DFT results

With MACE-MPA-0 (machine-learned potential), we obtain for antimony on the tin site (Sb$_{Sn}$) in ordered Sn$_{0.375}$Si$_{0.125}$Ge$_{0.5}$ (#215) (1 out of 12) a substitution energy of 0.21 eV.

Calculations on aluminum on the nickel site (Al$_{Ni}$) (site 2 of 3) in VCo$_4$Ni$_3$Si$_4$ (#6) (1 out of 6) with PBEsol yield a substitution energy of 0.63 eV.